Calculated properties

Formula; Space group; System; Functional; Remark; Result
Li3Se4V; Imm2; -; PBEsol+DMFT; -; "long-time d-shell moment in the paramagnet (maximum over sites) 0.524 μ_B; instantaneous d-shell moment (maximum over sites) 1.801 μ_B"
Cs2H6MnNa; P-3m1; all spins aligned parallel; CAM-B3LYP; doubtful; calculated electronic band gap 5.8 eV
Hf2ZrTiN4; C2/m; +2% uniaxial strain along [100]; MACE-MPA-0 (machine-learned potential); -; "strain energy 4.292 meV atom⁻¹; uniaxial stress (+ tensile, − compressive) 6.068 GPa"
ordered Zn0.2Cd0.8Se0.4Te0.6; Cm; -; Stillinger-Weber (force field); -; "G_VRH 23.97 GPa; VRH Young's modulus 61.96 GPa; Poisson's ratio (Hill) 0.292; polycrystalline P-wave velocity 3.751 km/s; speed of sound (shear waves, polycrystal) 2.031 km/s; Θ_D (elastic) 216.8 K"
BaRa2Ga3Si3H3; R3; -; DFT-r2SCAN; -; "elastic modulus C33 75.93 GPa; elastic modulus C44 41.65 GPa; Poisson's ratio (Hill) 0.189; polycrystalline P-wave velocity 4.280 km/s; speed of sound (shear waves, polycrystal) 2.650 km/s; Θ_D (elastic) 312.1 K"
Cl2CrF4La; I4/mmm; FM; DFT-r2SCAN; -; ΔE_f -3.2 eV atom⁻¹
In2Al5GaTe4S4; Cm; +3.6% biaxial strain in the (100) plane, other dimensions held; HSE06+D3; -; calculated electronic band gap 1.0 eV
AlFe2Se2; I4/mmm; -; PET-OMat-S (machine-learned potential); -; "G_VRH 15.89 GPa; VRH Young's modulus 42.59 GPa; elastic modulus C11 75.27 GPa; elastic modulus C12 45.23 GPa; elastic modulus C13 23.66 GPa; elastic modulus C33 68.03 GPa"
Lu2Se7Si2; C2/m; -; BLYP+D3; -; calculated electronic band gap 0.4 eV
FePPd; P4/nmm; -; DFT-r2SCAN; doubtful: two programs disagree under PBEsol; net spin moment 0.3 μB/atom
ordered Li0.5Na0.5TaO3; Amm2; -; LAK; -; calculated electronic band gap 3.3 eV
CuC2N3; Cmcm; -; DSH; -; calculated electronic band gap 5.3 eV
Al4NiPtRu2; P4mm; fixed Ru2CoNiAl4 cell; DFT-r2SCAN; -; "average DOS within approximately ±0.2 eV of the Fermi level 0.346 states/eV per atom; G_VRH 121.7 GPa; VRH Young's modulus 315.3 GPa; elastic modulus C11 377.8 GPa; elastic modulus C12 210.3 GPa; elastic modulus C13 180.4 GPa"
Ga3MgNi4; R-3m; pressurized to 4 GPa; DFT-r2SCAN; -; relative volume change -2.473 %
AlCu2Ti; P6_3/mmc; -; WC; -; average DOS within approximately ±0.2 eV of the Fermi level 0.445 states/eV per atom
Ge2RuV5; P-4m2; uniaxially strained by -2.4% along [100]; DFT-PBEsol; -; calculated electronic band gap 0.0 eV